Calculated properties

| Crystal | Symmetry | System | Theory | Magnetic moment per atom [μB/atom] |
|---|---|---|---|---|
| PtNO2F6 | Cmmm | external pressure of 1.5 GPa | r2SCAN | 0.10 |
| Y2MnZnC | P4/mmm | - | GAM | 0.64 |